{"compound": "ordered GaSe₀.₅S₀.₅", "space_group": "P3̄m1", "system": "V_Ga× defect (site 4 of 4), 48 atoms per supercell, pure elements as reference", "method": "PBE+D3(BJ)", "remark": "doubtful", "formation enthalpy [eV]": 2.64}
{"compound": "ZrCuSi₂", "space_group": "P4/nmm", "system": "Zrᵢ× defect, 32 atoms per supercell, pure elements as reference", "method": "PBEsol", "formation enthalpy [eV]": 2.16}
{"compound": "Sn₃GeSi₂N₈", "space_group": "Pm", "system": "V_Si× defect (site 2 of 2), 28 atoms per supercell, pure elements as reference", "method": "PBE", "remark": "doubtful", "formation enthalpy [eV]": 10.32}
{"compound": "W2MoN3", "space_group": "P-6m2", "system": "neutral N vacancy (next to 6 W), 24-atom cell, from the pure elements", "method": "SevenNet-0 (machine-learned potential)", "formation enthalpy [eV]": 1.33}
{"compound": "SrSiN₂", "space_group": "P2₁/c", "system": "V_Si× defect, 32 atoms per supercell, pure elements as reference", "method": "PBEsol", "formation enthalpy [eV]": 10.15}
{"compound": "NaBi₃", "space_group": "P6₃/mmc", "system": "V_Bi× defect, 24-atom supercell, Bi-rich conditions", "method": "rev-vdW-DF2", "remark": "doubtful: it includes the strain energy of another functional's geometry", "formation enthalpy [eV]": 0.23}
{"compound": "InGa₂Al₅N₈", "space_group": "P4̄2m", "system": "In_Al× defect (site 2 of 2), 32 atoms per supercell, pure elements as reference", "method": "PET-MAD-S 1.6 (machine-learned potential)", "formation enthalpy [eV]": 3.76}
{"compound": "WMoS2Se2", "space_group": "Pm", "system": "neutral Mo-on-W antisite (next to 4 S and 2 Se), 24-atom cell, from the pure elements", "method": "PBE+D3(BJ)", "formation enthalpy [eV]": -0.26}
{"compound": "ZrN", "space_group": "P63/mmc", "system": "neutral H interstitial, 36-atom cell, Zr-rich", "method": "LDA", "remark": "doubtful: it includes the strain energy of another functional's geometry", "formation enthalpy [eV]": 0.17}
{"compound": "GaAl₃P₂Sb₂", "space_group": "P4̄m2", "system": "V_Ga× defect, 32 atoms per supercell, pure elements as reference", "method": "PET-OMAD-S (machine-learned potential)", "formation enthalpy [eV]": 1.78}
{"compound": "ordered W₀.₅Mo₀.₅Se₂", "space_group": "Pmmn", "system": "Moᵢ× defect, 24 atoms per supercell, pure elements as reference", "method": "vdW-DF2", "remark": "doubtful: it includes the strain energy of another functional's geometry", "formation enthalpy [eV]": 4.59}
{"compound": "CoPd", "space_group": "R3̄m", "system": "V_Co× defect, 32-atom supercell, Pd-rich conditions", "method": "PET-OMat-S (machine-learned potential)", "formation enthalpy [eV]": 1.27}
{"compound": "hP12-tungsten diboride", "space_group": "P6₃/mmc", "system": "Bᵢ× defect, 48-atom supercell, B-rich conditions", "method": "PET-MAD-S 1.6 (machine-learned potential)", "formation enthalpy [eV]": 3.25}
{"compound": "Sn₂Ge₃SiN₈", "space_group": "C2/m", "system": "V_N× defect (next to 1 Ge, 1 Si and 2 Sn), 28 atoms per supercell, pure elements as reference", "method": "PBEsol", "formation enthalpy [eV]": 1.94}
{"compound": "In₂Ga₅AlN₈", "space_group": "Pm", "system": "Gaᵢ× defect, 32 atoms per supercell, pure elements as reference", "method": "MACE-MPA-0 (machine-learned potential)", "formation enthalpy [eV]": 5.05}
{"compound": "CdZn₂O₃", "space_group": "P6₃mc", "system": "V_Zn× defect (site 1 of 2), 48 atoms per supercell, pure elements as reference", "method": "r2SCAN", "formation enthalpy [eV]": 5.92}
{"compound": "CuInSSe", "space_group": "Pmm2", "system": "neutral Cu vacancy, 32-atom cell, from the pure elements", "method": "PBE+D3", "remark": "doubtful: it includes the strain energy of another functional's geometry", "formation enthalpy [eV]": 0.26}
{"compound": "ε-tantalum nitride", "space_group": "P6̄2m", "system": "Oᵢ× defect, 36-atom supercell, N-rich conditions", "method": "PBE", "formation enthalpy [eV]": -2.03}
{"compound": "ReO3-type tungsten trioxide", "system": "Liᵢ× defect, 32-atom supercell, W-rich conditions", "method": "PBEsol", "remark": "doubtful", "formation enthalpy [eV]": -3.17}
{"compound": "InGaAl2O6", "space_group": "Cm", "system": "neutral O vacancy (next to 3 Al), 30-atom cell, from the pure elements", "method": "PBEsol", "formation enthalpy [eV]": 6.43}
{"compound": "Sn2Si3C4Ge", "space_group": "Cm", "system": "neutral Ge-on-Sn antisite (next to 3 C and 1 Ge), 30-atom cell, from the pure elements", "method": "rSCAN", "remark": "doubtful: it includes the strain energy of another functional's geometry", "formation enthalpy [eV]": -0.49}
{"compound": "AgCu3Ni2Sn2", "space_group": "Pm", "system": "neutral Sn vacancy (site 2 of 2), 32-atom cell, from the pure elements", "method": "PBEsol", "remark": "doubtful", "formation enthalpy [eV]": 1.12}
{"compound": "Sc₂In₃AlN₆", "space_group": "Pm", "system": "V_N× defect (next to 1 Al, 3 In and 2 Sc), 24 atoms per supercell, pure elements as reference", "method": "PBEsol", "formation enthalpy [eV]": 2.59}
{"compound": "ordered Hf₀.₇₅Zr₀.₂₅O₂", "space_group": "I4̄2m", "system": "V_Hf× defect (site 1 of 2), 24 atoms per supercell, pure elements as reference", "method": "PBEsol", "formation enthalpy [eV]": 17.04}
{"compound": "InGaAl₄As₆", "space_group": "P2", "system": "Gaᵢ× defect, 24 atoms per supercell, pure elements as reference", "method": "TPSS", "remark": "doubtful: it includes the strain energy of another functional's geometry", "formation enthalpy [eV]": 2.84}
{"compound": "Hf₂ZrSe₆", "space_group": "R3̄", "system": "V_Hf× defect, 36 atoms per supercell, pure elements as reference", "method": "MACE-MPA-0 (machine-learned potential)", "remark": "doubtful: it includes the strain energy of another functional's geometry", "formation enthalpy [eV]": 6.75}
{"compound": "Si₆Sn₃GeC₂", "space_group": "P3", "system": "Si_C× defect (site 1 of 2), 36 atoms per supercell, pure elements as reference", "method": "r2SCAN", "formation enthalpy [eV]": 0.23}
{"compound": "TaNb2N3", "space_group": "P-6m2", "system": "neutral Ta vacancy, 24-atom cell, from the pure elements", "method": "PBEsol", "remark": "doubtful: it includes the strain energy of another functional's geometry", "formation enthalpy [eV]": 4.29}
{"compound": "ScCu₂AlO₄", "space_group": "P3̄m1", "system": "V_O× defect (next to 3 Al and 1 Cu), 32 atoms per supercell, pure elements as reference", "method": "PBE", "formation enthalpy [eV]": 5.26}
{"compound": "AuMnSn", "space_group": "F4̄3m", "system": "V_Sn× defect, 24 atoms per supercell, pure elements as reference", "method": "r2SCAN", "formation enthalpy [eV]": 2.34}
{"compound": "Mg2Cd2Se3Te", "space_group": "Pmm2", "system": "neutral O interstitial, 32-atom cell, from the pure elements", "method": "MACE-MPA-0 (machine-learned potential)", "remark": "doubtful", "formation enthalpy [eV]": -1.41}
{"compound": "HfGeO4", "space_group": "I41/a", "system": "neutral O vacancy, 24-atom cell, from the pure elements", "method": "MACE-MPA-0 (machine-learned potential)", "formation enthalpy [eV]": 4.21}